Calculated properties

Compound & Space group & System & Theory & Result \\
\hline
ordered In$_{0.5}$Al$_{0.5}$As$_{0.5}$Sb$_{0.5}$ & P4/mmm & keeping the InGaAsSb lattice & PBEsol+SOC & mean density of states in a window of roughly ±0.2 eV centred on E$_{F}$ 0.528 states/eV per atom; average Fermi velocity 7.383 10⁵ m/s \\
TiFe3PtNi & Pm & on the lattice of MnFe3PtNi & GGA-PBEsol & mean density of states in a window of roughly ±0.2 eV centred on E$_{F}$ 0.930 states/eV per atom; spin polarisation in the vicinity of the Fermi level -9.07 %; maximum atom-resolved spin moment 2.265 Bohr magnetons \\
TaHfSe$_{3}$Te & P3m1 & - & vdW-DF2 & mean density of states in a window of roughly ±0.2 eV centred on E$_{F}$ 0.530 states/eV per atom \\
Cu4Zn5 & I4/mmm & -1% biaxial strain in the (001) plane & vdW-DF-C09 & mean density of states in a window of roughly ±0.2 eV centred on E$_{F}$ 0.212 states/eV per atom \\
Ga$_{2}$Mn$_{2}$Y$_{2}$B & C2/m & - & HSE & mean density of states in a window of roughly ±0.2 eV centred on E$_{F}$ 0.368 states/eV per atom \\
CuPtRhTi & Pmmm & under 4.5 GPa pressure & r²SCAN & mean density of states in a window of roughly ±0.2 eV centred on E$_{F}$ 0.194 states/eV per atom; average Fermi velocity 4.321 10⁵ m/s \\
InAgCoSb & P2/m & - & GGA-PBEsol & mean density of states in a window of roughly ±0.2 eV centred on E$_{F}$ 0.576 states/eV per atom \\
Al$_{3}$BN$_{2}$P$_{2}$ & P3m1 & - & r²SCAN & mean density of states in a window of roughly ±0.2 eV centred on E$_{F}$ 0.034 states/eV per atom \\